{"formula": "AlVO4", "sg": "#12", "case": "temperature: 600", "xc": "Boltzmann equation in r²SCAN", "orientationally averaged κ_lat at 600 K from r2SCAN [W/m·K]": 7, "lowest directional κL at 600 K (r2SCAN, phonon BTE) [W/m·K]": 5.23, "ratio of largest to smallest principal lattice thermal conductivity at 600 K from the phonon Boltzmann equation at the r²SCAN level": 1.78, "mean fractional phonon linewidth at T = 600 K from r²SCAN Boltzmann transport calculations [%]": 3.7, "fraction of the phonon thermal conductivity carried by interband tunneling at 600 K (r2SCAN BTE) [%]": 14}